The neutral point defect Vac_Ti in MAX-phase Ti2GaN (at the Ti-rich extreme) was studied in r2SCAN, where its formation energy E_f equals 3.28 eV.

Within r²SCAN+U, the neutral point defect Vac_Fe in Ruddlesden–Popper Sr2FeO3F (at the Fe-rich extreme) is found to have a formation energy E_f of 5.63 eV.

Within r2SCAN, the neutral point defect Vac_Ba in BT4 (BaTi4O9) in Pmmn (at the Ba-rich extreme) is found to have a formation energy E_f of 9.57 eV.

The neutral point defect Vac_N in anti-bixbyite tricalcium dinitride (lattice site 8a (0 0 0), μ_N at the N-rich limit) was studied in r2SCAN, where its formation energy E_f equals 2.62 eV.

Within r2SCAN, a neutral Se vacancy in Zn2SeS in R3m (Se-rich) is found to have a formation energy E_f of 3.49 eV.

Within r2SCAN, the neutral point defect Vac_Ru in TiFeRuGe in F-43m (at the Ru-rich extreme) is found to have a formation energy E_f of 0.76 eV.

A neutral Sn vacancy in Mn3Sn2 in Pnma (site 4c at 0.44 0.25 0.1, Sn-rich) was studied in r2SCAN (remark: ends as Mn on Sn's site beside a vacancy of Mn), where its formation energy E_f equals 1.53 eV.

Within r2SCAN, a neutral C vacancy in ZrNb3Ga2C2 in P3m1 (site 1c at 2/3 1/3 0.41, C-rich) is found to have a formation energy E_f of 2.60 eV.

Within r2SCAN, the neutral point defect Vac_F in NH4BPO4F in P2_13 (at the F-rich extreme) is found to have a formation energy E_f of 6.45 eV.

Within r2SCAN, the neutral point defect Vac_In in Ti2In5 in P4/mbm (In-rich chemical potential, lattice site 2c, frac. coords. [0, 0.5, 0.5]) is found to have a formation energy E_f of 1.25 eV.

The neutral point defect Va_V in VNi3Al2 in P4/mmm (at the V-rich extreme) was studied in r2SCAN (remark: ends as Ni on V's site beside a vacancy of Ni), where its formation energy E_f equals 1.87 eV.

Within r2SCAN, the neutral point defect Vac_Mg in Mg2AsN3 in Cmc2_1 (at the Mg-rich extreme) is found to have a formation energy E_f of 6.28 eV.

Within r²SCAN+rVV10, the neutral point defect Vac_Bi in simple cubic elemental bismuth (at the Bi-rich extreme) is found to have a formation energy E_f of 0.84 eV. When Bi (rhombohedral, R-3m) is measured, the vacancy formation energy is 0.35 eV.

Within r2SCAN, the neutral point defect Vac_La in α-ThSi2-type lanthanum digermanide (at the La-rich extreme) is found to have a formation energy E_f of 3.95 eV.

The neutral point defect Vac_Ni in tantalum nickel sulfide (Ta2NiS5) in Cmcm (at the Ni-rich extreme) was studied in r²SCAN+rVV10, where its formation energy E_f equals 1.26 eV.

Within r2SCAN, a neutral Fe vacancy in Fe2AlGe in Fm-3m (Fe-rich) is found to have a formation energy E_f of -0.17 eV.

The neutral point defect Vac_Se in Cd4TeSe3 in P-43m (at the Se-rich extreme) was studied in r²SCAN+rVV10, where its formation energy E_f equals 3.00 eV.

Within r²SCAN+rVV10, the neutral point defect Vac_Zn in Hg2Cd2ZnTe5 in I-4m2 (at the Zn-rich extreme) is found to have a formation energy E_f of 2.22 eV.

The neutral point defect Vac_Pd in PdCr2Te4 in Fd-3m (at the Pd-rich extreme) was studied in r²SCAN+rVV10, where its formation energy E_f equals 0.54 eV.

Within r2SCAN, the neutral point defect Vac_S in Cu3TaSe3S in R3m (at the S-rich extreme) is found to have a formation energy E_f of 4.14 eV.

The neutral point defect Vac_O in Ba2CoB6O12 in R-3 (18f position, fractional coordinates 0.05, 0.21, 0.41, oxygen-rich environment) was studied in r²SCAN+U, where its formation energy E_f equals 6.06 eV.

The neutral point defect Vac_O in gamma-magnesium orthogermanate (at the O-rich extreme) was studied in r2SCAN, where its formation energy E_f equals 5.00 eV.

The neutral point defect Vac_O in La2NiTiO6 in P2_1/c (in the oxygen-rich limit, 4e position at fractional coordinates 0.25, 0.72, 0.46) was studied in r²SCAN+U, where its formation energy E_f equals 6.00 eV.

A neutral Mo vacancy in W3Mo in Fm-3m (Mo-rich) was studied in r2SCAN, where its formation energy E_f equals 3.41 eV.